Relaxed structures from a DFT study of Si on Al's site near the interface of amorphous Al2O3 on amorphous SiO2

They can include metastable forms and reference structures, such as a clean host or a free molecule. Learned potentials proposed many of the starting structures, and made any amorphous part.

A periodic cell (Al103O296Si71, charge +1), relaxed in HSE06:
470
Lattice="11 11 0 -11 11 0 0 0 24.3453" pbc="T T T"
Al 2.403 8.349 0.035
O -0.992 15.019 0
Al 2.484 2.897 0.148
Al -5.653 11.998 0.125
Al 5.336 11.994 0.112
Al 2.355 19.444 0.057
O 2.863 6.347 0.197
Si 7.138 7.365 0.248
Al 2.466 13.929 0.163
O 2.862 17.319 0.235
Si -3.9 7.397 0.272
O 1.03 1.943 0.382
Si -2.133 5.133 0.427
O -6.841 8.714 0.361
O 4.19 8.696 0.363
O 0.913 13.023 0.435
Si -2.12 16.095 0.438
O 4.008 13.118 0.492
O -6.937 13.152 0.512
O -8.646 10.299 0.62
O 2.395 10.314 0.588
Al -5.022 15.779 0.588
Al 5.969 15.797 0.596
Al -10.157 11.212 0.789
Al 0.896 11.185 0.757
Al -0.5 2.795 0.863
Si -0.492 13.791 0.958
O -3.363 15.299 1.143
O -3.382 4.34 1.159
O -4.967 6.523 1.191
O 6.082 6.498 1.18
Al -1.173 7.732 1.249
O 8.102 8.256 1.244
O 9.446 12.51 1.207
O -1.568 12.661 1.22
Al -1.136 18.737 1.216
O -2.928 8.285 1.268
Al -7.182 10.019 1.618
Al 3.835 10.002 1.612
O -1.426 16.986 1.62
O -1.47 6.014 1.652
O 1.878 7.997 1.695
O -5.868 11.192 1.737
O 5.124 11.205 1.733
O 1.846 18.995 1.704
O 2.624 3.693 1.77
O 2.609 14.637 1.803
Al 2.377 6.306 1.943
Al 2.365 17.323 1.956
O -5.568 15.074 2.083
O 5.409 15.063 2.075
Al -6.852 13.934 2.188
Al 4.157 13.893 2.179
O -0.091 3.531 2.411
O -0.092 14.492 2.37
O -10.396 10.847 2.536
O 0.61 10.859 2.495
O -0.482 8.518 2.6
Al 8.503 12.249 2.589
Al -2.518 12.268 2.617
O -0.486 19.495 2.601
Al -3.603 9.08 2.841
Al 7.412 9.074 2.825
O -3.501 10.83 2.761
O 7.485 10.817 2.774
O 1.177 5.527 2.944
Al -5.589 6.762 2.934
Al 5.429 6.758 2.915
O 5.803 8.442 2.924
Al 1.257 9.167 2.882
O 1.145 16.479 2.909
Al 1.25 20.182 2.897
Al -3.887 4.092 3.009
Al -0.697 5.127 3
O -5.208 8.446 2.96
Al -3.891 15.101 3.021
Al -0.696 16.149 3.012
O -3.923 13.26 3.127
O 7.076 13.252 3.107
Al 1.506 3.679 3.204
O 3.685 6.419 3.182
O -7.936 9.862 3.19
O 3.059 9.872 3.181
Al 1.525 14.676 3.247
O 3.655 17.425 3.214
Al 5.925 11.843 3.263
Al -5.102 11.857 3.268
O -6.596 12.978 3.635
O 4.398 12.968 3.644
O -2.259 4.372 3.695
O -2.238 15.367 3.664
Al 0.313 0.869 3.943
O 1.647 1.992 3.904
O -4.659 5.589 3.928
Al 0.337 11.836 3.944
O 1.636 12.996 3.924
O -4.64 16.592 3.922
O 9.592 12.345 3.987
O -1.372 12.364 3.952
O -2.613 8.39 4.09
O 8.382 8.382 4.088
O -0.843 6.255 4.323
Al -0.808 7.982 4.341
O -0.845 17.263 4.328
Al -0.815 18.992 4.346
O 2.761 4.061 4.431
O 0.979 8.531 4.518
O 2.755 15.072 4.468
O 0.973 19.528 4.529
Al -7.143 10.271 4.7
Al 3.858 10.276 4.693
O -5.456 10.82 4.679
O 5.543 10.816 4.68
Al 3.027 5.744 4.79
Al 3.046 16.752 4.835
Al -7.856 13.33 4.999
Al 3.166 13.328 5.015
Al -1.593 2.374 5.418
O -0.137 3.333 5.402
Al -1.869 5.179 5.353
Al -1.581 13.386 5.399
O -0.152 14.395 5.359
Al -1.869 16.182 5.359
O -10.755 10.883 5.465
O 0.257 10.867 5.455
O -7.443 8.789 5.629
O 3.556 8.797 5.625
O -8.015 11.523 5.604
O 2.985 11.525 5.603
O 4.408 5.699 5.816
Al -4.77 5.93 5.768
Al -3.109 8.21 5.806
Al 7.886 8.208 5.805
O 4.423 16.706 5.848
Al -4.784 16.934 5.761
O -2.999 6.383 5.997
Al 1.871 8.313 5.982
O -2.635 14.64 6.04
O -3.013 17.378 5.986
Al 1.869 19.316 5.993
O -2.622 3.644 6.07
O 1.998 6.576 6.135
O -3.024 10.039 6.101
O 7.975 10.035 6.104
O -4.891 7.724 6.161
O 6.101 7.724 6.159
O -1.164 8.346 6.179
Al -4.497 11.021 6.229
Al 6.506 11.023 6.226
O 2.003 17.578 6.159
O -1.173 19.334 6.185
Al -1.307 10.417 6.44
Al 9.688 10.433 6.448
Al -9.41 11.14 6.599
Al 1.595 11.133 6.601
O -4.424 12.66 6.59
O 6.568 12.663 6.589
O -0.703 5.48 6.729
O -1.469 12.237 6.705
O 9.501 12.237 6.743
O -7.473 13.952 6.684
O 3.543 13.95 6.696
O -0.713 16.489 6.735
Al -6.268 8.51 6.902
Al 4.73 8.519 6.901
Al -0.017 3.927 7.023
Al -0.01 14.943 7.008
O -4.903 15.582 7.007
O 6.111 15.582 7.021
Al -3.891 14.161 7.148
Al 7.117 14.155 7.161
Al 4.339 4.54 7.268
O -5.402 9.987 7.261
O 5.601 9.991 7.262
Al 4.357 15.539 7.291
O -9.311 9.508 7.362
O 1.686 9.502 7.359
Al -1.183 6.901 7.63
Al -1.178 17.917 7.635
O 1.269 1.454 7.701
O 1.554 4.226 7.674
O 1.269 12.458 7.687
O 1.559 15.227 7.665
Al 1.845 5.934 7.872
Al 1.854 16.932 7.907
Al 2.52 2.803 8.249
O -0.894 10.493 8.176
O 10.115 10.483 8.185
Al 2.524 13.803 8.248
Al -0.488 1.314 8.337
O 3.557 5.869 8.328
Al -0.486 12.319 8.323
O -0.874 14.115 8.344
O 3.569 16.863 8.346
O -0.868 3.111 8.372
O 0.463 6.962 8.463
O -2.243 8.12 8.508
O -7.004 8.744 8.527
O 3.995 8.75 8.525
O 0.463 17.967 8.47
O -2.244 19.124 8.516
O -2.29 16.706 8.746
O -2.284 5.702 8.751
O -3.636 14.301 8.943
Al -8.565 9.385 9.026
Al 2.432 9.38 9.025
Al -5.296 9.603 9.007
Al 5.707 9.61 9.006
O 7.366 14.294 8.958
O -6.739 14.611 8.967
O 4.269 14.605 8.979
Al -2.074 9.713 9.221
Al 8.929 9.715 9.23
Al -2.017 4.051 9.338
O -3.686 10.385 9.322
O 7.317 10.39 9.328
Al -2.018 15.055 9.326
Al -3.253 7.003 9.414
Al -3.26 18.005 9.411
O -4.779 7.913 9.622
O 6.217 7.918 9.618
O -5.949 11.111 9.718
O 5.054 11.117 9.72
Al 5.843 14.646 9.845
Al -5.162 14.651 9.83
O 1.937 2.721 9.937
O 1.932 13.723 9.929
O -8.574 10.86 9.972
O 2.423 10.862 9.962
Al 3.727 5.333 10.121
O 1.762 5.449 10.138
Al 3.736 16.328 10.136
O 1.759 16.453 10.125
O -0.167 1.035 10.172
Al 0.681 6.874 10.245
O -0.167 12.04 10.158
O 1.897 8.203 10.306
Al 0.68 17.882 10.252
O 1.902 19.204 10.309
O -5.379 16.293 10.381
O 5.625 16.287 10.398
Al -4.337 11.642 10.514
Al 6.666 11.642 10.524
O -1.472 9.873 10.82
O 9.525 9.872 10.833
Al -9.421 12.238 10.819
Al 1.578 12.238 10.811
O -1.238 4.158 10.888
O -2.709 12.221 10.9
O 8.292 12.219 10.921
O -1.222 15.158 10.871
O -3.218 6.747 11.142
O 4.004 6.861 11.116
Al -6.976 10.831 11.115
Al 4.022 10.83 11.111
O -5.081 13.408 11.098
O 5.922 13.406 11.114
O -3.223 17.75 11.138
O 4.009 17.859 11.126
Al -5.135 6.968 11.226
Al 5.858 6.97 11.218
O -0.683 7.254 11.177
Si -1.349 11.419 11.185
Si 9.652 11.417 11.2
O -0.686 18.261 11.18
Al 1.53 3.956 11.264
Al 1.519 14.959 11.255
Si 2.936 7.976 11.617
Si 2.942 18.978 11.62
O 3.329 4.156 11.672
O 3.318 15.156 11.672
O -7.298 9.316 11.862
O 3.694 9.316 11.857
O -5.196 10.928 11.943
O 5.799 10.924 11.947
Si -1.942 7.074 12.148
O -7.927 11.966 12.079
O 3.068 11.967 12.07
Si -1.949 18.077 12.145
O 0.944 2.373 12.186
O 0.939 13.375 12.177
O -3.406 14.979 12.216
O -3.413 3.981 12.253
Si -1.832 4.289 12.387
Si -1.827 15.291 12.368
O 0.914 4.971 12.572
Si -4.563 13.965 12.592
Si 6.431 13.961 12.611
O 0.905 15.981 12.558
O -0.811 11.627 12.691
O 10.194 11.625 12.706
O 2.003 7.381 12.77
O -4.979 7.769 12.783
O 6.012 7.767 12.778
O 2.004 18.383 12.769
O -1.737 5.75 13.043
O -1.742 16.748 13.033
O -2.415 8.246 13.148
O -2.423 19.245 13.148
Si -0.212 2.011 13.306
Si 3.711 4.031 13.269
Si -0.218 13.011 13.295
O -5.684 14.876 13.317
O 5.3 14.868 13.328
Si 3.697 15.024 13.271
O -1.263 3.199 13.4
O -1.267 14.201 13.386
Si 6.085 11.244 13.507
Si -4.903 11.251 13.501
O -4.143 12.697 13.505
O 6.845 12.69 13.522
Si 1.646 5.986 13.556
Si 1.638 16.987 13.55
Si -7.754 12.108 13.71
Si 3.233 12.101 13.702
Si -3.913 8.417 13.793
Si 7.077 8.41 13.79
O 3.073 5.31 14.031
O -7.874 13.695 13.992
O 3.108 13.687 13.99
O 3.057 16.303 14.032
O -4.096 10.022 14.109
O 6.889 10.013 14.116
O -6.339 11.505 14.19
O 4.644 11.496 14.188
O -8.853 11.221 14.473
O 2.126 11.211 14.453
O 0.161 1.747 14.843
O 0.683 6.403 14.76
O 0.149 12.744 14.834
O 0.673 17.406 14.752
O 7.018 7.718 15.248
O -3.976 7.734 15.255
Si -9.938 11.649 15.597
Si 1.052 11.644 15.584
O 0.236 10.392 16.142
O 0.248 21.389 16.141
Si -0.014 6.531 16.191
Si -0.019 17.537 16.184
O -1.198 5.45 16.436
O -0.646 8.006 16.418
O -1.199 16.451 16.429
O -0.651 19.009 16.415
Si -4.14 7.849 16.848
Si 6.858 7.843 16.841
O -9.189 12.341 16.823
O 1.818 12.337 16.799
Si -0.312 9.349 17.245
Si -0.312 20.352 17.242
O 1.139 6.293 17.282
O -5.601 7.298 17.262
O 5.398 7.287 17.255
O -3.914 9.424 17.299
O 7.087 9.42 17.279
O 1.136 17.304 17.276
O -3.202 6.737 17.553
O -2.844 12.191 17.587
O 8.148 12.194 17.585
O -3.2 17.738 17.552
O 1.675 3.758 17.716
Si -2.164 5.526 17.741
O 1.694 14.767 17.665
Si -2.169 16.521 17.731
O -2.817 4.023 17.926
O -7.79 8.332 17.941
O 3.212 8.328 17.934
O -2.825 15.019 17.906
O -1.559 9.98 18.035
O 9.438 9.985 18.024
Si 7.956 10.593 18.045
Si 1.848 2.228 18.144
Si -3.038 10.593 18.06
Si 1.856 13.241 18.108
Si 1.857 16.259 18.245
Si 1.85 5.258 18.269
O 3.411 5.692 18.282
Si -6.784 7.114 18.306
Si 4.215 7.109 18.301
O 3.415 16.696 18.268
O 0.718 8.996 18.423
O 0.713 19.995 18.425
Si -3.008 13.533 18.551
Si 8.005 13.531 18.563
O 3.282 13.022 18.841
O -7.718 13.013 18.864
O -1.267 6.055 18.99
Si -8.803 8.998 18.997
Si 2.203 9.002 18.989
O -1.274 17.025 18.991
O 0.738 1.696 19.224
O 2.614 10.522 19.242
O 0.729 12.738 19.185
O -4.494 13.294 19.186
O 6.524 13.294 19.212
O -8.391 10.512 19.267
O -3.719 10.785 19.533
O 7.265 10.766 19.513
O 1.113 5.288 19.721
O 1.117 16.261 19.698
O -1.946 2.455 19.822
O -1.974 13.475 19.828
O -6.297 7.243 19.865
O 4.712 7.251 19.857
Si -7.685 11.788 19.921
Si 3.316 11.799 19.9
Si -4.683 11.964 20.111
Si 6.328 11.951 20.117
O -6.178 11.405 20.203
O 4.818 11.425 20.206
Si -0.342 5.76 20.283
Si -0.327 16.749 20.269
O 2.338 8.133 20.354
O 2.329 19.118 20.354
Si 0.791 1.382 20.828
Si 0.778 12.384 20.777
O -1.256 4.708 21.087
Si -7.351 7.512 21.07
Si 3.656 7.513 21.06
O -1.224 15.71 21.116
Si -1.429 3.139 21.208
O -0.037 11.078 21.239
O -8.62 12.222 21.199
O 2.362 12.23 21.167
Si -1.437 14.144 21.207
O -0.02 0.092 21.34
O -0.056 6.875 21.386
O -0.03 17.875 21.354
O 0.053 2.594 21.588
O 6.634 12.303 21.632
O -4.396 12.373 21.622
O 0.031 13.562 21.586
O 3.351 6.191 21.927
O 3.347 17.197 21.95
O -6.71 8.617 22.06
O 4.293 8.601 22.071
O -1.117 8.999 22.186
O -1.12 19.976 22.171
O -2.469 2.851 22.406
O -2.472 13.887 22.426
Si -0.906 10.549 22.512
Si -0.022 7.884 22.629
Si 10.093 10.513 22.58
Si -0.011 18.872 22.607
O -2.327 11.286 22.69
O 8.681 11.259 22.772
Si -3.315 12.549 22.78
Si 7.696 12.528 22.803
O 1.483 8.377 22.948
O 1.492 19.36 22.939
O 2.472 4.064 23.265
Si 3.411 5.356 23.302
O 2.429 15.079 23.275
Si 3.397 16.363 23.326
Si -5.963 9.142 23.355
Si 5.066 9.118 23.354
O -5.878 10.712 23.374
O 5.162 10.685 23.38
O 6.466 8.307 23.513
O -4.557 8.354 23.539
O -6.062 15.899 23.613
O 4.915 15.873 23.624
O -3.028 6.213 23.9
O -0.182 10.641 23.937
O -2.985 17.162 23.881
O -0.522 18.303 24.037
O -0.188 21.48 24.01
O -0.534 7.361 24.07
O -1.033 4.146 24.239
O -4.128 12.736 24.162
O 6.837 12.768 24.151

A periodic cell (Al103O296Si71, net moment 1 μB), relaxed in HSE06:
470
Lattice="11 11 0 -11 11 0 0 0 24.3453" pbc="T T T"
Al 2.348 19.441 0.049
Al 2.51 2.832 0.093
Al -5.574 11.992 0.105
Al 5.301 12.06 0.078
O 3.891 8.935 0.25
Al 2.389 13.955 0.173
O 2.862 17.351 0.222
O 0.999 1.929 0.293
Si -3.887 7.431 0.274
Si 7.055 7.423 0.257
O -6.854 8.747 0.338
Si -2.142 5.157 0.416
O 3.063 6.046 0.353
O 0.813 13.157 0.423
Si -2.198 16.126 0.438
O -6.858 13.147 0.453
O 4 13.204 0.47
O -8.688 10.314 0.6
Al -5.131 15.847 0.617
Al 5.963 15.832 0.596
O 2.325 10.756 0.734
Al -0.492 2.817 0.835
Al -10.214 11.22 0.761
Al 0.619 11.412 0.991
O -3.39 4.36 1.142
Si -0.716 13.781 1.065
O -3.471 15.393 1.147
O -4.956 6.56 1.19
O 5.992 6.562 1.186
Al -1.139 7.734 1.231
O -2.893 8.316 1.249
O 8.066 8.298 1.232
O 9.456 12.528 1.198
Al -1.175 18.752 1.195
O -1.11 12.152 1.31
O 1.789 8.178 1.526
O -1.493 6.034 1.648
Al -7.206 10.073 1.577
Al 3.758 10.154 1.609
O -1.465 17.011 1.611
O -5.846 11.197 1.718
O 5.119 11.271 1.712
O 1.854 19.015 1.701
O 2.591 3.491 1.751
O 2.601 14.687 1.806
Al 2.364 6.494 1.854
Al 2.363 17.338 1.948
O -5.642 15.107 2.109
O 5.405 15.102 2.076
Al -6.843 13.878 2.156
Al 4.146 13.933 2.157
O -0.097 3.543 2.398
O -0.105 14.534 2.413
O -10.413 10.881 2.523
Al -2.451 12.351 2.546
O -0.482 8.494 2.611
Al 8.497 12.283 2.577
O -0.497 19.513 2.572
O 0.615 10.837 2.687
O -3.463 10.883 2.736
O 1.189 5.573 2.808
Al -3.561 9.129 2.827
Al 7.407 9.113 2.813
O 7.477 10.856 2.769
Al -5.574 6.803 2.93
Al 5.377 6.826 2.922
O 5.803 8.494 2.936
Al 1.248 9.184 2.915
O 1.141 16.525 2.916
Al 1.238 20.213 2.865
Al -3.889 4.124 3
Al -0.68 5.152 2.969
O -5.161 8.476 2.958
Al -3.919 15.13 2.998
Al -0.723 16.175 2.999
Al 1.524 3.709 3.14
O -3.937 13.289 3.1
O 7.073 13.287 3.101
O 3.616 6.576 3.198
O -7.938 9.908 3.161
O 3.073 9.855 3.191
Al -5.056 11.861 3.249
Al 1.514 14.71 3.236
O 3.667 17.459 3.2
Al 5.915 11.882 3.25
O -6.607 12.953 3.629
O 4.383 13.004 3.632
O -2.259 4.403 3.678
O -2.283 15.431 3.687
Al 0.299 0.9 3.937
O 1.615 2.034 3.941
O -4.664 5.616 3.927
O 1.621 13.034 3.943
O -4.683 16.645 3.911
Al 0.305 11.888 4.043
O -1.414 12.386 4.005
O 9.576 12.366 3.985
O -2.599 8.416 4.092
O 8.384 8.42 4.077
O -0.803 6.25 4.324
Al -0.808 7.979 4.344
O -0.849 17.288 4.327
Al -0.819 19.016 4.321
O 2.753 4.111 4.388
O 0.972 8.54 4.539
O 2.745 15.106 4.467
O 0.961 19.57 4.504
Al -7.137 10.321 4.667
Al 3.854 10.299 4.693
O -5.434 10.832 4.668
O 5.534 10.859 4.679
Al 3.019 5.794 4.753
Al 3.05 16.782 4.806
Al -7.871 13.365 4.972
Al 3.146 13.359 5.005
Al -1.858 5.179 5.338
Al -1.893 16.212 5.35
Al -1.616 2.384 5.423
O -0.178 3.356 5.418
Al -1.623 13.392 5.445
O -0.163 14.346 5.414
O -10.766 10.908 5.462
O 0.239 10.894 5.534
O -7.44 8.829 5.596
O 3.55 8.831 5.643
O 2.974 11.545 5.609
O -8.013 11.55 5.598
Al -4.805 16.965 5.742
O 4.386 5.732 5.808
Al -4.773 5.946 5.761
Al -3.11 8.219 5.796
Al 7.876 8.234 5.786
O 4.413 16.735 5.847
O -2.999 6.39 5.976
Al 1.87 8.339 5.994
O -3.026 17.41 5.99
Al 1.873 19.358 5.954
O -2.652 3.657 6.059
O 1.987 6.6 6.124
O -3.026 10.045 6.118
O 7.965 10.055 6.104
O -2.644 14.675 6.07
O 1.998 17.619 6.125
O -4.889 7.74 6.161
O 6.09 7.755 6.15
O -1.171 8.336 6.195
Al -4.494 11.041 6.221
Al 6.496 11.046 6.223
O -1.179 19.358 6.179
Al 9.683 10.441 6.444
Al -1.319 10.439 6.473
Al -9.413 11.169 6.582
Al 1.604 11.153 6.636
O -4.432 12.68 6.597
O 6.549 12.681 6.61
O -0.711 5.493 6.736
O 9.485 12.245 6.747
O -7.495 13.99 6.666
O 3.519 13.979 6.698
O -0.72 16.506 6.724
O -1.518 12.25 6.763
Al -6.272 8.541 6.872
Al 4.729 8.547 6.904
Al -0.039 3.938 7.034
Al -0.039 14.954 7.029
O -4.921 15.612 6.997
O 6.093 15.606 7.03
Al 4.322 4.569 7.249
Al -3.913 14.19 7.153
Al 7.097 14.178 7.162
O -9.313 9.529 7.341
O -5.405 10.011 7.253
O 5.602 10.015 7.272
Al 4.337 15.562 7.283
O 1.693 9.515 7.383
Al -1.183 6.924 7.617
Al -1.187 17.937 7.617
O 1.26 1.47 7.699
O 1.532 4.242 7.684
O 1.265 12.473 7.722
O 1.532 15.252 7.679
Al 1.832 5.952 7.833
Al 1.834 16.962 7.84
Al 2.51 2.824 8.238
O -0.891 10.496 8.205
O 10.113 10.494 8.186
Al -0.497 1.324 8.333
O 3.535 5.885 8.324
Al -0.499 12.331 8.345
Al 2.504 13.831 8.257
O 3.529 16.872 8.342
O -0.886 3.117 8.381
O -0.881 14.129 8.377
O 0.465 6.971 8.461
O -2.234 8.125 8.527
O -7.011 8.753 8.503
O 4.005 8.764 8.539
O 0.458 17.974 8.461
O -2.236 19.137 8.528
O -2.297 5.702 8.738
O -2.291 16.717 8.751
O -3.654 14.322 8.949
Al -8.574 9.39 9.005
Al 2.438 9.389 9.037
Al -5.299 9.604 8.99
Al 5.711 9.622 9.013
O 7.344 14.303 8.964
O -6.75 14.628 8.959
O 4.242 14.62 8.986
Al -2.073 9.714 9.241
Al 8.934 9.728 9.237
Al -2.038 4.058 9.34
O -3.69 10.377 9.33
O 7.32 10.398 9.345
Al -2.033 15.068 9.34
Al -3.259 7.002 9.399
Al -3.254 18.018 9.418
O -4.788 7.907 9.597
O 6.222 7.929 9.63
O -5.953 11.11 9.711
O 5.056 11.126 9.734
Al 5.819 14.645 9.849
Al -5.18 14.657 9.833
O 1.937 2.731 9.932
O 1.92 13.738 9.947
O -8.58 10.862 9.96
O 2.425 10.869 9.977
Al 3.717 5.346 10.114
Al 3.701 16.329 10.131
O -0.172 1.045 10.174
O 1.763 5.455 10.167
Al 0.684 6.878 10.237
O -0.172 12.045 10.182
O 1.742 16.456 10.179
Al 0.671 17.884 10.242
O 1.895 8.212 10.313
O 1.887 19.215 10.297
O -5.388 16.297 10.388
O 5.6 16.285 10.399
Al -4.343 11.637 10.51
Al 6.666 11.647 10.54
O -1.48 9.878 10.844
O 9.531 9.882 10.842
Al -9.422 12.245 10.803
Al 1.575 12.248 10.819
O -1.264 4.159 10.893
O -2.717 12.224 10.9
O 8.29 12.225 10.944
O -1.236 15.167 10.888
O -3.226 6.734 11.125
O 4.005 6.872 11.114
Al -6.986 10.825 11.1
Al 4.02 10.836 11.12
O -5.086 13.407 11.099
O 5.918 13.41 11.126
O -3.224 17.752 11.146
O 3.99 17.869 11.101
Al -5.155 6.963 11.189
Al 5.857 6.971 11.224
O -0.685 7.25 11.167
Si -1.358 11.425 11.2
Si 9.655 11.427 11.211
O -0.687 18.26 11.191
Al 1.54 3.96 11.272
Al 1.509 14.963 11.283
Si 2.937 7.982 11.62
Si 2.923 18.98 11.609
O 3.338 4.153 11.675
O 3.312 15.152 11.693
O -7.326 9.322 11.866
O 3.69 9.323 11.87
O -5.201 10.915 11.935
O 5.798 10.921 11.96
Si -1.95 7.068 12.128
O -7.916 11.98 12.057
O 3.072 11.98 12.078
O 0.95 2.377 12.18
O 0.932 13.368 12.197
O -3.411 14.975 12.235
Si -1.951 18.08 12.156
O -3.423 3.982 12.29
Si -1.842 4.29 12.396
Si -1.834 15.295 12.387
O 0.924 4.958 12.595
Si -4.562 13.95 12.595
Si 6.423 13.955 12.629
O 0.898 15.954 12.612
O -5.005 7.786 12.727
O -0.836 11.636 12.713
O 10.203 11.635 12.717
O 2.011 7.378 12.774
O 6.008 7.747 12.799
O 1.995 18.37 12.76
O -1.738 5.757 13.04
O -1.749 16.753 13.049
O -2.432 8.247 13.115
O -2.433 19.243 13.164
Si -0.198 2.023 13.309
Si 3.717 4.023 13.271
Si -0.227 13.014 13.313
O -5.682 14.853 13.332
Si 3.69 15.021 13.289
O -1.256 3.205 13.406
O -1.272 14.207 13.407
O 5.291 14.853 13.351
Si -4.91 11.233 13.493
Si 6.074 11.235 13.523
O -4.14 12.675 13.5
O 6.837 12.68 13.537
Si 1.664 5.982 13.56
Si 1.642 16.985 13.567
Si -3.936 8.398 13.748
Si -7.755 12.104 13.688
Si 3.222 12.101 13.711
Si 7.067 8.396 13.815
O 3.092 5.308 14.034
O -7.881 13.687 13.99
O 3.094 13.685 14.012
O 3.067 16.309 14.049
O -4.12 9.994 14.108
O 6.866 9.998 14.138
O -6.345 11.5 14.181
O 4.631 11.493 14.201
O -8.863 11.205 14.425
O 2.108 11.201 14.441
O 0.197 1.775 14.847
O 0.72 6.413 14.771
O 0.696 17.42 14.777
O 0.143 12.742 14.852
O -4.015 7.634 15.168
O 7.016 7.704 15.276
Si -9.914 11.648 15.574
Si 1.031 11.614 15.578
O 0.192 10.362 16.105
O 0.233 21.409 16.108
Si 0.012 6.499 16.197
Si 0.029 17.51 16.224
O -1.162 5.4 16.395
O -0.633 7.964 16.444
O -1.169 16.438 16.45
O -0.552 18.993 16.498
Si -4.134 7.77 16.762
O -9.102 12.296 16.789
O 1.801 12.257 16.817
Si 6.87 7.805 16.875
O -3.886 9.359 17.124
O -5.574 7.215 17.237
Si -0.324 9.332 17.239
O 1.148 6.238 17.299
O 5.41 7.257 17.302
O 7.127 9.376 17.324
O 1.189 17.221 17.293
Si -0.238 20.378 17.257
O -3.177 6.68 17.47
O 8.194 12.138 17.549
O -2.877 12.159 17.58
O -3.183 17.689 17.566
O 1.683 3.69 17.739
Si -2.147 5.469 17.685
O 1.731 14.68 17.711
Si -2.138 16.485 17.756
O -2.794 3.966 17.857
O -7.774 8.221 17.886
O 3.204 8.286 17.94
O -2.792 14.977 17.941
O -1.592 9.951 18.012
Si -3.09 10.531 17.954
Si 1.89 2.154 18.136
O 9.495 9.947 18.051
Si 8.014 10.552 18.061
Si 1.913 13.148 18.13
Si 1.854 5.197 18.287
O 3.411 5.644 18.294
Si -6.751 7.03 18.289
Si 4.209 7.07 18.334
Si 1.905 16.179 18.269
O 3.467 16.602 18.279
O 0.726 9.038 18.414
O 0.849 20.169 18.418
Si 8.036 13.483 18.513
Si -2.921 13.481 18.589
O 3.372 12.911 18.785
O -7.692 12.989 18.9
O -1.277 5.995 18.951
Si -8.669 9.002 18.966
Si 2.202 8.956 19.008
O -1.23 16.999 19.004
O 6.55 13.249 19.143
O 0.772 1.526 19.156
O -8.015 10.433 19.234
O 2.657 10.447 19.348
O -3.93 10.62 19.337
O 0.841 12.63 19.253
O -4.311 13.246 19.415
O 7.375 10.76 19.544
O 1.087 5.22 19.723
O -1.766 13.404 19.745
O 1.162 16.212 19.716
O -1.927 2.422 19.781
O -6.271 7.209 19.844
O 4.686 7.209 19.887
Si 3.417 11.738 19.902
Si -7.604 11.786 19.982
Si 6.396 11.935 20.099
O 4.918 11.335 20.16
Si -4.569 11.837 20.194
Si -0.374 5.696 20.259
O 2.292 8.028 20.331
Si -0.282 16.706 20.282
O 2.37 19.119 20.326
O -6.121 11.66 20.514
Si 0.774 1.322 20.781
Si 0.944 12.354 20.857
O -1.32 4.671 21.068
Si -7.318 7.505 21.055
Si 3.627 7.494 21.097
O -1.171 15.645 21.102
Si -1.387 3.089 21.168
O -8.666 12.079 21.187
O 2.543 12.274 21.188
Si -1.345 14.074 21.169
O -0.111 6.833 21.343
O 0.149 2.648 21.436
O 0.271 11.007 21.437
O 10.848 11.144 21.354
O 0.011 17.827 21.37
O -3.896 11.745 21.631
O 6.663 12.391 21.592
O 0.113 13.511 21.604
O 3.354 17.206 21.938
O 3.366 6.202 22.004
O -6.658 8.615 22.025
O 4.263 8.688 21.979
O -1.103 19.935 22.121
O -1.067 8.994 22.207
O -2.475 13.796 22.289
O -2.307 2.691 22.425
Si -0.008 7.806 22.6
Si 10.017 10.466 22.582
Si 0.012 18.857 22.6
Si -0.623 10.454 22.666
O 8.553 11.106 22.797
Si -3.078 12.397 22.828
Si 7.701 12.474 22.806
O 1.505 8.311 22.872
O 1.511 19.372 22.913
O -1.834 11.407 23.085
O 2.555 3.97 23.183
Si 3.479 5.279 23.33
Si -5.963 9.164 23.34
Si 4.915 9.21 23.328
O 5.108 10.779 23.311
O 2.437 15.102 23.272
Si 3.4 16.378 23.322
O -5.907 10.735 23.353
O -5.959 15.82 23.501
O -4.545 8.403 23.553
O 6.297 8.38 23.598
O 4.928 15.921 23.612
O -3.035 6.24 23.888
O -3.028 17.248 23.895
O -0.525 7.304 24.045
O -0.496 18.325 24.04
O -0.251 21.447 24.006
O 0.208 10.238 24.076
O -3.991 12.611 24.136
O 6.835 12.785 24.128
O -1.044 4.172 24.223
Al 1.967 9.117 24.314
O -1.114 15.015 24.327
